DFT results

crystal, system, functional, remark, NQCC C_Q for Ga-71 [MHz]
amorphous InGaZnO4 (cooled at 3 K/ps), "Ga atom (bonded to 5 O; 3.16 Å from the defect) at an O vacancy holding one H (charge -1; as H on metal; the missing O was bonded to 2 Ga and 2 Zn; nearest metals Zn at 1.3 Å, Zn at 1.6 Å, Ga at 2.3 Å, In at 2.8 Å and Ga at 3.2 Å)", HSE06 on r2SCAN geometries, "such values missed their lab check; a learned potential made the glass; it may ionize in a larger cell; metals trap two of the electrons, and in HSE06 such forms are almost never as stable as charge +1", -10.5